r2SCAN run on AgTiS₂ (P6₃/mmc) finished: optical absorption per unit volume of a small spherical particle in water between 400 and 700 nm = 17 μm²/μm³, optical absorption per unit volume of a small spherical particle in water between 700 and 1350 nm = 12 μm²/μm³
r2SCAN shifted to the HSE06 gap run on Sm₂O₂Se (P3̄m1) (remark: 4f levels left out) finished: direct absorption onset at α = 1 μm⁻¹ = 4.08 eV, calculated E_onset − E_g = 0.96 eV, direct absorption onset at α = 10 μm⁻¹ = 4.67 eV, direct optical absorption coefficient α at λ = 589 nm = 0.00 per μm, photovoltaic efficiency limit of a 0.5 μm film from direct optical transitions = 0.1 %
r2SCAN+rVV10 run on C₈H₁₄CuN₄O₆ (P2₁) finished: rigidity modulus = 8.5 GPa, Young modulus = 22.7 GPa, lateral contraction ratio ν = 0.33, D_calc = 1.96 g/cm³, inverse volume compressibility = 19.8 GPa, universal elastic anisotropy index = 4.2
r2SCAN + spin-orbit coupling run on CrRh₄CuIn₂ (P4/mmm) finished: MAE density = 0.34 MJ/m³, MAE = 0.25 meV per magnetic atom